1. amorphous TeO2, reaction Te-O + NH3 → Te-NH2 + H-O of one molecule with one Te-O bond, at one 2.12 Å bond picked for a low product, with the attacked Te bonded to 4 O, and the leaving O to 2 Te at an angle of 141° to the bond, with the molecule beside it, before it reacts: r²SCAN+rVV10 (remark: a learned potential made the glass; other bonds change too) leaving-group distance d(Te–O_lg) at the attacked Te 2.15 Å, interatomic distance from the attacked Te center to the N of the reacting molecule 2.48 Å, distance between the attacking molecule's nitrogen and the transferring hydrogen 1.02 Å, O···H distance (leaving atom to transferred atom) 2.31 Å